β-Si3N4(0001) with 6.0 NH2 and 6.0 NH per nm², etch step (*N)2(*NH)Si(SH) + H2O(g) → (*N)2(*NH)Si(OH) + H2S(g) (H2O replacing SH), 1.50 nm² cell by r²SCAN+rVV10 → energy of the highest occupied state of the initial slab, referenced to vacuum -4.55 eV, lowest unoccupied level of the slab relative to the vacuum level before reaction -0.64 eV, out-of-plane dipole change per cell at the transition state (relative to the surface before reaction, positive outwards) -0.03 e Å
Si(111) with a monolayer of hydrogen (one H bound to each top Si), reaction Si-H* + SiH2(NEt2)2 → Si-SiH2(NEt2)* + HNEt2 (ligand exchange on a hydrogen-ended surface), A_cell = 1.15 nm² by r²SCAN+rVV10 (remark: its k-points omit Γ, so the gap may be too wide) → energy of the slab's highest occupied state with respect to vacuum prior to reaction -5.05 eV, slab LUMO energy relative to vacuum before the reaction step -3.62 eV, position of the slab's highest filled level on the vacuum scale following the reaction and release of any volatile product -4.67 eV, energy of the slab's lowest unoccupied state relative to the vacuum level after reaction and removal of any gas-phase product -3.25 eV
hydroxylated α-quartz SiO2(0001) (9.7 geminal silanols per nm²) with 9.7 OH per nm² exchanged for F, 1.44 nm² slab cell by HSE06//r²SCAN+rVV10 → energy of the slab's highest occupied electronic state, with the vacuum level at zero -10.27 eV, LUMO energy of the slab with respect to the vacuum level -2.55 eV
OH-covered m-HfO2(001) with 7.6 nm⁻² bridge-bonded OH, after one-for-one Cl-for-OH exchange of 5.7 OH nm⁻², 1.05 nm² slab cell by r²SCAN+rVV10 → energy of the slab's highest occupied electronic state, with the vacuum level at zero -7.78 eV, LUMO energy of the slab with respect to the vacuum level -3.74 eV